Calculated properties

DFT-HSE06 run on RbAmS4 (space group P4/nbm) finished: calculated smallest direct band-gap energy Eg,dir = 1.48 eV
r2SCAN+rVV10 shifted to the HSE06 gap run on C₁₀H₈CuN₁₀ (space group No. 14) finished: long-wavelength index of refraction = 1.72, electronic contribution to the dielectric constant = 2.95, refractive index n (λ = 589 nm) = 1.75, birefringence in the long-wavelength limit = 0.415, birefringence (λ = 589 nm) = 0.448, Abbe number = 33
DFT-r2SCAN run on MnGa2S4 (space group I-42m) finished: occupied S 3p band center relative to the valence band maximum = -2.94 eV
r2SCAN+rVV10 shifted to the HSE06 gap run on CsCuIF (space group No. 156) finished: long-wavelength index of refraction = 1.90, electronic contribution to the dielectric constant = 3.62, refractive index n (λ = 589 nm) = 1.97, birefringence in the long-wavelength limit = 0.219, birefringence (λ = 589 nm) = 0.276, Abbe number = 15
DFT-r2SCAN run on Mg₂NiSn (space group No. 194) finished: Ni NQCC (absolute value) = 8.35 MHz, highest Ni NQR frequency = 4.17 MHz, electric field gradient Vzz at Sn = 24.7 ×10²¹ V/m², electric field gradient asymmetry η at the tin nucleus = 0.00
r2SCAN+U run on Cs₂PuTa₃O₁₂ (space group No. 166) finished: Ta NQCC (absolute value) = 2605 MHz, highest Ta NQR frequency = 557 MHz
DFT-r2SCAN run on LaRhBi (space group No. 189) finished: absorption cross section per unit volume of a small sphere in water from 400 to 700 nm = 9.8 μm²/μm³, absorption cross section per unit volume of a small sphere in water from 700 to 1350 nm = 4.0 μm²/μm³
DFT-r2SCAN run on TaIrCu (space group No. 44) finished: modulus of elasticity in shear = 96.5 GPa, Young modulus = 257 GPa, transverse contraction ratio = 0.33, ρ_calc = 16.6 g/cm³, bulk modulus (K) = 254 GPa, universal elastic anisotropy index = 1.3